Crystal; System; Functional; Remark; Result
bare, unpassivated (0001) surface of the α polymorph of Al2O3; "surface Al atom (bonded to 3 O, and to Se of the adsorbate; 0.3 Å above the adsorbate-free surface's top heavy atom) beside intact adsorbed H2Se, coverage 0.73 per nm²"; r²SCAN ΔSCF on r²SCAN+rVV10 geometries; "its lab check passed, but had no case like this; its calibration, in a metal, may not carry over; at best metastable, as a reacted form is lower"; EB(Al 2p3/2) (adsorbate-free surface E_vac = 0, calibrated to one experimental line) 78.53 eV
bare Al(111); "surface Al atom (bonded to 2 Al, and to 2 C and 2 Co of the adsorbate; 1.8 Å above the adsorbate-free surface's top heavy atom) beside reacted dicobalt hexacarbonyl tert-butylacetylene (rearranged), coverage 0.91 per nm²"; PBEsol ΔSCF on r²SCAN+rVV10 geometries; "its lab check passed, but had no case like this; other products may be lower"; "BE(Al 2p3/2) relative to the Fermi edge with single-line experimental calibration 73.01 eV; Al 2p3/2 chemical shift referenced to the substrate's own Al 2p3/2 line 0.37 eV"
AlN(0001) with 3/4 ML of F (1 ML = one per top-layer Al atom); "surface Al atom (bonded to 3 N, and to C of the adsorbate; 1.8 Å below the adsorbate-free surface's top heavy atom) beside reacted InMe3 (split into C2H6In (on Al and F) and CH3 (on Al)), coverage 1.00 per nm²"; r²SCAN ΔSCF on r²SCAN+rVV10 geometries; "its lab check passed, but had no case like this; the slab has an unscreened polarization field; the slab's own field lowers the top's lines by roughly 0.55 eV against the substrate's; its calibration, in a metal, may not carry over; other products may be lower"; EB(Al 2p3/2) (adsorbate-free surface E_vac = 0, calibrated to one experimental line) 80.40 eV